{"formula": "La3SbO3", "sg": "C2/m", "xc": "DFT-r2SCAN", "single-crystal elastic constant C44 [GPa]": 38.6, "single-crystal elastic constant C55 [GPa]": 37.5, "single-crystal elastic constant C66 [GPa]": 33.4, "single-crystal elastic constant C15 [GPa]": 3.3, "single-crystal elastic constant C25 [GPa]": 1.6, "single-crystal elastic constant C35 [GPa]": -7.5}
{"formula": "BaPdPtSn", "sg": "R3m", "xc": "DFT-r2SCAN", "electric field gradient V_zz at Ba [×10²¹ V/m²]": -15.1, "EFG asymmetry parameter η at the Ba site": 0.00, "magnitude of C_Q(Ba) [MHz]": 86.4, "Ba NQR frequency ν_NQR (highest line) [MHz]": 43.2, "electric field gradient V_zz at Pd [×10²¹ V/m²]": 9.33, "EFG asymmetry parameter η at the Pd site": 0.00}
{"formula": "VW₁₄Mo", "sg": "Cmmm", "xc": "DFT-r2SCAN", "remark": "metallic, and in good metals electrons carry most of the heat", "B/G": 2.03, "longitudinal elastic wave velocity (v_l) [km s⁻¹]": 5.35, "transverse acoustic velocity [km s⁻¹]": 2.92, "average sound velocity [km s⁻¹]": 3.25, "T_D [K]": 387, "κ_ph,min [W/(m K)]": 0.99}
{"formula": "Ba₃ZnOs₂O₉", "sg": "P6₃/mmc", "xc": "DFT-HSE06", "calculated energy gap [eV]": 2.40}